First-principles data

formula & space group & system & method & calculated band gap [eV] \\
\hline
Al6InN7 & R3m & +1% uniaxial strain along [0001], other dimensions held & rev-vdW-DF2 & 1.29 \\